[r2SCAN+rVV10//rev-vdW-DF2] SiH2Br2–ScSi(010) adsorption system (scandium/silicon surface termination, Miller indices in the c < a < b setting) (remark: the same calculation in rev-vdW-DF2 missed its lab check on binding energies; an adsorbate has partly split; some starts fell apart, so it may be short-lived): ΔG of adsorption at 200 °C and a pressure of 10 Pa, harmonic adsorbate model = -2.03 eV, ΔG of adsorption at 300 °C and a pressure of 10 Pa, harmonic adsorbate model = -1.79 eV, ΔG of adsorption at 400 °C and a pressure of 10 Pa, harmonic adsorbate model = -1.55 eV
[rev-vdW-DF2] NO on the Si/Ti-terminated C54 TiSi2(131) surface (a < b < c setting) (remark: this method missed its lab check on binding energies): ΔG of adsorption at 200 °C and a pressure of 10 Pa, harmonic adsorbate model = -2.47 eV, ΔG of adsorption at 300 °C and a pressure of 10 Pa, harmonic adsorbate model = -2.21 eV, ΔG of adsorption at 400 °C and a pressure of 10 Pa, harmonic adsorbate model = -1.95 eV
[RPBE//rev-vdW-DF2] CH3C(CH2)OH adsorbed on the Al-terminated NiAl(100) surface (remark: the same calculation in rev-vdW-DF2 missed its lab check on binding energies): ΔG of adsorption at 200 °C and a pressure of 10 Pa, harmonic adsorbate model = 0.04 eV, ΔG of adsorption at 300 °C and a pressure of 10 Pa, harmonic adsorbate model = 0.32 eV, ΔG of adsorption at 400 °C and a pressure of 10 Pa, harmonic adsorbate model = 0.60 eV
[rev-vdW-DF2] adsorbed C2H4 on Al/Ru-terminated RuAl(110) (remark: this method missed its lab check on binding energies): ΔG of adsorption at 200 °C and a pressure of 10 Pa, harmonic adsorbate model = -0.18 eV, ΔG of adsorption at 300 °C and a pressure of 10 Pa, harmonic adsorbate model = 0.07 eV, ΔG of adsorption at 400 °C and a pressure of 10 Pa, harmonic adsorbate model = 0.31 eV
[rev-vdW-DF2] SiHI3 adsorbed on Si-terminated HfSi(210) (axes b < c < a) (remark: this method missed its lab check on binding energies; an adsorbate has partly split; some starts fell apart, so it may be short-lived): ΔG of adsorption at 200 °C and a pressure of 10 Pa, harmonic adsorbate model = -1.20 eV, ΔG of adsorption at 300 °C and a pressure of 10 Pa, harmonic adsorbate model = -0.93 eV, ΔG of adsorption at 400 °C and a pressure of 10 Pa, harmonic adsorbate model = -0.67 eV
[r2SCAN+rVV10//rev-vdW-DF2] HF on Al/Cu-terminated θ-CuAl2(101) (remark: the same calculation in rev-vdW-DF2 missed its lab check on binding energies): ΔG of adsorption at 200 °C and a pressure of 10 Pa, harmonic adsorbate model = 0.68 eV, ΔG of adsorption at 300 °C and a pressure of 10 Pa, harmonic adsorbate model = 0.87 eV, ΔG of adsorption at 400 °C and a pressure of 10 Pa, harmonic adsorbate model = 1.06 eV
[r2SCAN+rVV10//rev-vdW-DF2] Al-terminated D0₂₃-ZrAl3(110) with adsorbed Al(CH3CH(CH2)CH3)2Br (remark: the same calculation in rev-vdW-DF2 missed its lab check on binding energies; some starts fell apart, so it may be short-lived): ΔG of adsorption at 200 °C and a pressure of 10 Pa, harmonic adsorbate model = -0.36 eV, ΔG of adsorption at 300 °C and a pressure of 10 Pa, harmonic adsorbate model = -0.06 eV, ΔG of adsorption at 400 °C and a pressure of 10 Pa, harmonic adsorbate model = 0.24 eV
[rev-vdW-DF2] HCHO adsorbed on the Rh(100) surface (remark: this method missed its lab check on binding energies): ΔG of adsorption at 200 °C and a pressure of 10 Pa, harmonic adsorbate model = -0.25 eV, ΔG of adsorption at 300 °C and a pressure of 10 Pa, harmonic adsorbate model = 0.01 eV, ΔG of adsorption at 400 °C and a pressure of 10 Pa, harmonic adsorbate model = 0.27 eV